DFT results

At the r2SCAN shifted to the HSE06 gap level, hexagonal ErAl3C3 [#194] shows a refractive index extrapolated to infinite wavelength of 3.01, an electronic dielectric constant of 9.06, a refractive index at 589 nm of 3.63, a long-wavelength refractive-index anisotropy of 0.132, a birefringence at a wavelength of 589 nm of 0.377 and a lowest photon energy with direct absorption coefficient α_dir ≥ 1 μm⁻¹ of 1.83 eV.
According to r2SCAN+rVV10, monoclinic C2H5N3OS [#14] has an average Bader volume of C of 6.8 Å^3, an average Bader volume of H of 3.4 Å^3, an average Bader volume of O of 17.1 Å^3, an average Bader volume of N of 13.6 Å^3 and an average Bader volume of S of 32.0 Å^3.